Computed values

clean Pt(111) slab, etch step CF4(g) → CF3 (on 1 Pt) + F (on 1 Pt) (CF4 breaking its C-F bond), A = 1.07 nm² per surface cell by r2SCAN+rVV10 (remark: its electronic state is in doubt) => net Bader charge on the reacting C atom at the saddle point 2.12 e, net Bader charge on the reacting F atom at the saddle point -0.58 e
diamond(001) (2×1), H-covered apart from the site, reaction PH2* → PH* + H* (decomposition of an adsorbed fragment; the group's H moves to a surface C atom that is bonded to its site) at the two atoms of one dimer (C-PH2 and bare C), lateral cell area of 1.01 nm² by r2SCAN+rVV10 => q_Bader of the reacting C atom at the TS -0.10 e, q_Bader of the reacting P atom at the TS 0.99 e, q_Bader of the reacting H atom at the TS -0.10 e